At the r2SCAN on HSE06 geometries level, interstitial H next to Mg on the B site in cubic BN (charge -1, spin 1/2, about C3v symmetry, nucleus: N with 4 B at 1.54 to 1.57 Å, 3.17 Å from the atom with the most spin, mean of 3 alike) (remark: this charge is never the stable one; in a test radical the isotropic part was over 25% off the all-electron value) shows an a_iso(¹⁴N) of 6.28 MHz and a ¹⁴N anisotropic hyperfine constant b (A∥ = a + 2b) of 0.54 MHz.